{"formula": "CaFe2SiC", "sg": "No. 63", "xc": "r²SCAN", "closest Fe–C contact distance [angstrom]": 1.79, "closest Fe–Si contact distance [angstrom]": 2.39, "closest Ca–C contact distance [angstrom]": 2.58}